Crystal  Case  Functional  Remark  E_seg relative to a substitutional site in bulk IrAl (negative if bound) [eV]
Ir-substituting Ti at the [001] symmetric tilt Σ5 (310) grain boundary in CsCl-type IrAl  replacing Ir at the most open boundary site, coverage of one solute atom per 0.85 nm²  r2SCAN meta-GGA  not checked against measurements  -1.32
Cl substituting for Ir at the metastable form of the coincidence interface of IrAl(110) with O-terminated α-quartz SiO2(0001)  substituting at the Ir site of greatest compression, areal density one solute per 1.27 nm², 10:6 cell matching, rotation angle 0°, SiO2 in-plane strains of 1.4% and -0.6%  r2SCAN meta-GGA  not checked against measurements; an idealized interface, with no sites tried inside the SiO2; the partner has distorted; the clean interface may be only metastable; the host has moments that may be an artifact; the solute relaxes over 1 Å off that site  -5.30